Simulation summary

Calculations on Ga₂LiCsSe₂Cl₄ (P1) with HSE06 yield a calculated least direct gap of 4.27 eV, a calculated band gap with spin-orbit coupling of 4.15 eV, a density of 3.21 g/cm³ and an energy above competing phases of 25 meV/atom.
With HSE06, we obtain for CdMg₂As₂ (I4₁/acd) a calculated least direct gap of 1.49 eV.
Calculations on IrW₂N (P6̄m2) with r2SCAN yield a magnetic moment of 0.00 μB/atom.
With r2SCAN+DMFT at 600 K, paramagnetic, with an assumed rate for phonons, we obtain for CuCa₂N₂ (I4/mmm) (double counting: following, bands: r2scan, kelvin: 600) (remark: with mostly assumed scattering) a resistivity at 600 K by DMFT of 100 μΩ cm and a Seebeck coefficient at 600 K by DMFT of -11 μV/K.
With Boltzmann equation in PET-OMat, on a structure that the potential relaxed and DFT didn't, we obtain for Fe₄B₆O₁₃ (I4̄3m) (temperature: 300) a share of the lattice thermal conductivity that is tunnelling between modes at 300 K by the Boltzmann equation in a learned potential of 2.78 %, a share of the heat-carrying phonons' scattering that is by four-phonon collisions at 300 K by the Boltzmann equation in a learned potential of 6.7 %, a free path beyond which half of the heat is carried at 300 K by the Boltzmann equation in a learned potential of 91.8 nm, a lattice thermal conductivity along a at 300 K by the Boltzmann equation in a learned potential of 16.50 W/(m K), a lattice thermal conductivity along b at 300 K by the Boltzmann equation in a learned potential of 16.50 W/(m K) and a lattice thermal conductivity along c at 300 K by the Boltzmann equation in a learned potential of 16.50 W/(m K).
Calculations on InSbTe3 (R3m) with r2SCAN+rVV10 yield a shear modulus of 11 GPa and a Young's modulus of 29 GPa.
With Boltzmann equation in r2SCAN, we obtain for Ra₃LaB₃O₉ (R3̄) (temperature: 300) a mean lattice thermal conductivity in r2SCAN at 300 K of 0.94 W/(m K), a lattice thermal conductivity in its worst direction at 300 K by the Boltzmann equation in r2SCAN of 0.90 W/(m K), a ratio of the best direction's lattice thermal conductivity to the worst's at 300 K by the Boltzmann equation in r2SCAN of 1.12, a mean width of the phonons, as a share of their frequency, at 300 K by the Boltzmann equation in r2SCAN of 4.94 % and a share of the lattice thermal conductivity that is tunnelling between modes at 300 K by the Boltzmann equation in r2SCAN of 30.88 %.
With r2SCAN, we obtain for AlCdSiAs₃ (P3₁) a magnetic moment of 0.00 μB/atom.
Calculations on Al₃TlTe₅ (R32) (temperature: 300) with r2SCAN yield a lattice thermal conductivity in its best direction at 300 K by the Boltzmann equation in r2SCAN of 0.69 W/(m K), a mean lattice thermal conductivity with one isotope of each element at 300 K by the Boltzmann equation in r2SCAN of 0.52 W/(m K), a share of the heat-carrying phonons' scattering that is by four-phonon collisions at 300 K by the Boltzmann equation in r2SCAN of 9.3 %, a free path beyond which half of the heat is carried at 300 K by the Boltzmann equation in r2SCAN of 46.9 nm, a lattice thermal conductivity along a at 300 K by the Boltzmann equation in r2SCAN of 0.42 W/(m K) and a lattice thermal conductivity along b at 300 K by the Boltzmann equation in r2SCAN of 0.42 W/(m K).
With PBEsol, we obtain for Ba4ScSnSb2O12 (R-3m) a magnetic moment of 0.00 μB/atom.
Calculations on V₂SiO₅ (P1̄) with r2SCAN yield a formation energy of -2.77 eV/atom.
With HSE06, we obtain for GeO2 (C2/m) a formation energy of -1.67 eV/atom. Experiment gives GeO2 (phase not stated) a formation enthalpy of -131.7 kcal/mol, or -1.904 eV/atom (298 K).
With HSE06+D3, we obtain for Si₂Te₃ (C2) a calculated band gap of 1.49 eV. When Si2Te3 (P-31c) is measured, the band gap is 2.2 eV.
Calculations on the (116) surface plane of WP (I4₁md) with r2SCAN yield a surface energy of 1.88 J/m2.
With r2SCAN, we obtain for BiKP₂S₆ (P2₁) a shear modulus of 9 GPa and a Young's modulus of 23 GPa.
Calculations on Rh₃YO₆ (C2/m) with r2SCAN yield a bulk modulus of 145 GPa.
Calculations on In₆ZnHg₂P₇S₂ (Imm2) with Meep, on r2SCAN+rVV10 yield a contrast of the mask's dense lines of 93.2 % and a mask's difference in best focus between two pitches of 8.2 nm.
With r2SCAN, we obtain for Y3AlB (Pm-3m) a volume of 25.2 Å³/atom.
With GW (G0W0 from r2SCAN), we obtain for NaGa3(N3)N3 (Pmn21) a calculated band gap of 3.78 eV.
Calculations on Pt2TiO6 (Pnnm) with r2SCAN+U, at 300 K with vibrations yield a volume at 300 K with vibrations by r2SCAN+U of 10.78 Å³ per atom.
Calculations on SiO₂ (R32) with r2SCAN yield a magnetic moment of 0.00 μB/atom.
Calculations on CrAl₃O₆ (R3) with HSE06 yield a calculated band gap of 5.63 eV.
Calculations on Th₅YN₄ (P3̄m1) with r2SCAN yield a formation energy of -1.32 eV/atom.
With HSE06+D3, we obtain for HgAs₂ (P3̄m1) a calculated band gap of 0.00 eV.
Calculations on MnW₃ (Fm3̄m) with r2SCAN+rVV10 yield a shear modulus of 116 GPa and a Young's modulus of 303 GPa.
Calculations on the (101) surface plane of Ir₂GeSiP₂ (Pm) with r2SCAN (remark: may be polar) yield a surface energy of 1.77 J/m2.
With r2SCAN, we obtain for Cu₂₁OTe₁₆ (Pm) a width of the hyperbolic range of photon energy of 0.00 eV, a chroma C* of 12, a lightness L* of 54, a redness a* of 4, a yellowness b* of -11 and a least plasma energy over polarisations of 1.58 eV.
Calculations on Hf₂La₂O₇ (Fd3̄m) (temperature: 300) with Boltzmann equation in PET-MAD, on a structure that the potential relaxed and DFT didn't yield a mean lattice thermal conductivity at 300 K by the Boltzmann equation in a learned potential of 2.32 W/(m K), a lattice thermal conductivity in its best direction at 300 K by the Boltzmann equation in a learned potential of 2.32 W/(m K), a lattice thermal conductivity in its worst direction at 300 K by the Boltzmann equation in a learned potential of 2.32 W/(m K), a ratio of the best direction's lattice thermal conductivity to the worst's at 300 K by the Boltzmann equation in a learned potential of 1.00, a mean lattice thermal conductivity with one isotope of each element at 300 K by the Boltzmann equation in a learned potential of 2.33 W/(m K) and a mean width of the phonons, as a share of their frequency, at 300 K by the Boltzmann equation in a learned potential of 4.70 %.
With r2SCAN, we obtain for the (101̄4) surface plane of Mo₄TaTiSc₄C₁₀ (R3m) (remark: perhaps lowered by a distortion) a surface energy of 2.28 J/m2.
Calculations on Ni₅Sr₆O₁₅ (R32) (temperature: 300) with Boltzmann equation in r2SCAN+U (remark: without scattering by spins) yield a mean lattice thermal conductivity in r2SCAN+U at 300 K of 2.39 W/(m K), a lattice thermal conductivity in its worst direction at 300 K by the Boltzmann equation in r2SCAN+U of 2.05 W/(m K) and a ratio of the best direction's lattice thermal conductivity to the worst's at 300 K by the Boltzmann equation in r2SCAN+U of 1.51.
Calculations on double perovskite NbAlSr₂O₆ with HSE06 yield a magnetic moment of 0.00 μB/atom.
Calculations on the (20-1) surface of Ra2BaNb2O8 (C2/c) with r2SCAN yield a surface energy of 0.56 J/m2.